According to r2SCAN ΔSCF, a Ga atom (neighbours O at 1.88, 1.90, 1.97 and 2.12 Å; H at 1.66 Å; nearest metal Zn at 2.74 Å; 1.66 Å from the defect) at interstitial H (charge -1; as H on metal; nearest metals Ga at 1.7 Å, Zn at 1.8 Å, Zn at 2.7 Å, Ga at 3.0 Å and Ga at 3.1 Å) in non-crystalline In–Ga–Zn oxide with [In]:[Ga]:[Zn] = 2:2:1 (remark: not checked against measurements; a learned potential made the glass; usually not the lowest form at this charge; without the cell's charged background, about 0.2 eV higher per unit of positive charge) has a Ga 2p core-level shift (CLS) from the mean Ga binding energy in the pristine film of -0.17 eV.

According to transition-state theory on r2SCAN+rVV10, methoxo(methyl)bis(methylcyclopentadienyl)hafnium adsorbed on a full inhibitor layer of ethanol (bound by EtOH → C2H5O* + ½ H2; 4.7 per nm²), less one molecule per cell, on bare Cu(111) slab (supercell area of 1.48 nm²) (remark: not checked against measurements; the inhibitors move aside, over an unknown barrier; with estimated vibrations) has an Arrhenius desorption activation energy of the intact molecule at 250 °C of 0.84 eV, a log10 of the desorption prefactor of the molecularly adsorbed species in s⁻¹ at 250 °C of 18.8, a log10 of the molecular desorption rate constant in s⁻¹ at 150 °C of 8.8, a log10 of the molecular desorption rate constant in s⁻¹ at 250 °C of 10.7 and a log10 of the molecular desorption rate constant in s⁻¹ at 350 °C of 12.0.

According to ωB97M-V with measured sublimation enthalpies, the reaction Rh(MeCp)(chd)(g) + 24 H2O(g) → Rh(s) + 12 CO2(g) + 63/2 H2(g) (chd: 1,3-cyclohexadiene) (remark: this method missed its lab check) has a change in enthalpy on reaction, ΔH, at 298 K of 9.40 eV.

According to ωB97M-V/C-PCM//B3LYP-D4, the aqueous reaction HF + [Si(OH)3(BH3)]⁻ → SiF(OH)3 + [BH4]⁻ (undissociated molecules at 1 mol/L in pure water, no explicit solvent) (remark: ωB97M-V favors borates' fluorination far too much, to judge by measurements) has a Gibbs free energy of reaction at 25 °C of -142.3 kJ/mol.

According to r2SCAN, a Zr dopant on a Si site complexed with a F dopant on an O site in α-quartz SiO2 (space group P3221) (charge +1, C1 symmetry, atom: the defect's F, with 1 Si as neighbours) has an on-site force constant along the stiffest axis (all other atoms fixed) of 35.3 eV/Å², a middle eigenvalue of the on-site force-constant matrix with all other atoms held fixed of 3.65 eV/Å² and a minimum principal value of the onsite force-constant tensor Φii (all other atoms clamped) of 3.34 eV/Å².

At the r2SCAN+rVV10 level, pseudomorphic Au on clean ZrN(100) (2-monolayer film) shows a work function of 4.72 eV, a nearest-neighbor distance from the first layer to substrate N of 2.33 Å, a net Bader charge per atom of the first layer of -0.24 e, a magnitude of the Hirshfeld spin moment per top-layer atom of 0.00 Bohr magnetons and a d-band center (εd) of the topmost layer relative to EF of -3.62 eV.

At the r2SCAN on r2SCAN+rVV10 geometries level, a surface Si atom (bonded to 3 Si, and to Cl of the adsorbate; 1.5 Å below the adsorbate-free surface's top heavy atom) beside reacted SiHCl3 (split into Cl2FHSi (with F from the slab, with no bond to the surface) and Cl (on Si)) on F-terminated Si(100)-(2×1) (one F per dimer atom) (surface coverage 0.85 nm⁻²) (remark: other products may be lower) shows a Bader effective charge of silicon in the ground state of 0.71 e and a Q_Bader of Si (final state, incl. core-hole charge) of -0.51 e.

At the r2SCAN+rVV10 level, the reaction O-H* + MoCl5 → O-MoCl4* + HCl at a full inhibitor layer of butyl(dimethylamino)dimethylsilane (bound by SiMe2(nBu)(NMe2) + H* → SiC6H15* + C2H7N; 2.7 per nm²), less one molecule per cell, on amorphous Al2O3 with 7.2×10¹⁴ OH/cm² (supercell area of 1.11 nm²) (remark: an unconfirmed saddle; one patch of a glass that a learned potential made; the reference layer relaxed to a lower form; the slab has a lower form) shows a reacting H-Cl distance at the transition state of 1.52 Å, a reacting Mo-O distance at the transition state of 1.93 Å, a reacting O-H distance at the transition state of 1.27 Å and a reacting Mo-Cl distance at the transition state of 2.69 Å.

According to BEEF-vdW on rev-vdW-DF2 geometries, an ordered monolayer of the sulfonic acid C18H38O3S (R-SO3H → RSO3* + ½ H2, R = octadecyl) on unmodified cobalt (0001) (4.76 molecules/nm², 1 per cell) (remark: not checked against measurements; uncertain by about 0.2 μB) has a coating-induced spin moment change of the ferromagnetic slab of 0.1 μB per molecule.

At the ωB97X-D3(BJ) level, gaseous W(OH)2⁺ (quartet, cation of: dihydroxotungsten) shows a centre-to-ligand W–O distance of 1.805 Å and an O-W-O bond angle of 180 degrees.

According to RPBE//r2SCAN+rVV10, the reaction Hf(OiPr)4 → C12H27HfO4* + H* (by C-H scission; Hf(OiPr)4 = tetraisopropoxohafnium) on bare W(110) slab (supercell area of 1.48 nm²) (remark: r2SCAN+rVV10 missed its lab check on barriers) has an Ea from the adsorbed state of 0.77 eV and an energy of the transition state with respect to the separated reactants of 0.76 eV.

At the B3LYP-D4/C-PCM with 12 explicit outer waters level, the [Ni(NH3)3(OH)(H2O)2]⁺ cation in water (geometry: octahedral, multiplicity: 3) shows a ⟨r(Ni–NH₃)⟩ of 2.118 Å, an average Ni–O distance to the hydroxo ligands of 2.086 Å, an average nickel–water bond length of 2.193 Å, a number of H-bonds donated to outer-shell waters of 8 and a H-bond count with outer waters (solute as acceptor) of 4.

At the harmonic transition-state theory on r2SCAN+rVV10//rev-vdW-DF2 level, the reaction CHC* → CH* + C* on N-terminated ε-TaN(10-11) (remark: the same calculation in rev-vdW-DF2 missed its lab check on barriers) shows a 200 °C forward rate constant, log10(k/s⁻¹) of -12.9, a 300 °C forward rate constant, log10(k/s⁻¹) of -8.3, a 400 °C forward rate constant, log10(k/s⁻¹) of -5.1 and a log10 of the reverse reaction rate per site in s⁻¹ at unit coverages and 300 °C of -8.0.

According to LAK on r2SCAN geometries, an O atom (bonded to 1 In and 2 Ga at 1.86 to 2.19 Å) in amorphous ternary oxide containing indium and gallium in a mole ratio of 1 to 1 (defect-free quenched configuration #1) (remark: such values missed their lab check; a learned potential made the glass) has a ¹⁷O C_Q of 4.82 MHz.

At the ωB97M-V/SMD//B3LYP-D4 level, the second transition state in the aqueous cleavage of the Si-O bond of Si(OH)3-OH by acid hydrolysis with H3O⁺ (3 further explicit waters, etchant at 1 mol/L, associative path; at this point: Si-O breaks and H transfer) shows a Si-O Wiberg bond order (bond to the leaving group) of 0.33, an intrinsic atomic orbital partial charge on the central silicon atom of 1.91 e and a charge of the departing O atom in the intrinsic atomic orbital basis of -0.70 e.

At the HSE06 level, O_int inside the layer in free-standing BiOCl monolayer (remark: the carrier is lower when delocalised; the same atoms are lower as another defect; such values missed their lab check) shows a (0/-) defect level above the top of the valence band of 3.98 eV, a (0/-) defect level below the bottom of the conduction band of -0.21 eV and a Fermi-level position of the 0/-1 charge-state transition, with the vacuum level as zero of -4.20 eV.

According to rev-vdW-DF2, a 3-layer stack of InSe in AbbA BaaB AbbA stacking (stacking listed bottom to top, anions in uppercase) (remark: not checked against measurements) has a calculated band-gap energy of 0.75 eV.

At the rev-vdW-DF2 level, the reaction Rh(C2H4)(Cp)* → Rh(Cp)* + C2H4* on Si-terminated MnP-type RhSi(011) (axes b < a < c) (remark: this method missed its lab check) shows a forward activation barrier from the adsorbed reactant of 0.54 eV.

At the RPBE on rescaled rev-vdW-DF2 geometries level, Si in place of one Ti atom in the top plane of the Si/Ti-terminated C54-TiSi2(131) surface (unit cell with a < b < c) (remark: the same calculation in rev-vdW-DF2 missed its lab check on pure metals) shows an E_f(Si_Ti) with respect to solid Si and Ti of 1.36 eV and an energy of the impurity at this site relative to the same kind of site 4.6 Å deep (negative means more stable here) of -2.35 eV.

At the CCSD(T)//PBE0-D3(BJ) level, the gas-phase reaction ZrH4 + H2O → ZrH3(OH) + H2 (remark: not checked against measurements) shows a ΔH_rxn at 298 K of -204.5 kJ/mol.

At the rev-vdW-DF2 level, the dissociation of Ir(acac)2* into Ir(acac)* and acac* on the Ir(211) surface (acac: acetylacetonate) (remark: this method missed its lab check; the saddle is mainly another motion than the bond's breaking) shows a forward activation barrier from the adsorbed reactant of 0.56 eV.

At the HSE06 level, vacancy-assisted diffusion of substitutional Be on Al sites in wurtzite AlN (path: the lowest for long-range travel within one plane, charge -4) (remark: the pair may not be bound; not checked against measurements) shows a migration energy barrier of 2.11 eV.

At the PBEsol level, an Re(0001) substrate with a pseudomorphic Co coating (remark: the same calculation in r2SCAN+rVV10 missed its lab check on wetting) shows a ΔE per atom for adding monolayer 1 from unstrained bulk metal (< 0 for wetting) of 0.10 eV, a ΔEf (ML 2) per atom vs. unstrained bulk metal of 0.33 eV, a ΔEf (ML 3) per atom vs. unstrained bulk metal of 0.34 eV, a change in surface energy on adding the first monolayer, relative to the bulk metal of 0.24 J/m2, a first-layer binding energy per atom with respect to isolated gas-phase atoms (positive if bound) of 5.72 eV and a subsurface burial energy of the first monolayer, per atom (negative if burial is favored) of 0.46 eV.

At the r2SCAN+rVV10 level, a free-standing (011) slab of polar orthorhombic (Pca21) HfO2 with 4 cation layers (spontaneous polarization along c, positive termination takes up 1 OH⁻ and negative termination 1 H⁺, both per 37 Å²) (remark: not checked against measurements) shows a Δd_1,2/d_bulk (cation layers counted from the positive-polarization face) of -24.6 %, a Δd_2,3/d_bulk (cation layers counted from the positive-polarization face) of 15.1 % and a Δd_3,4/d_bulk (cation layers counted from the positive-polarization face) of -13.4 %.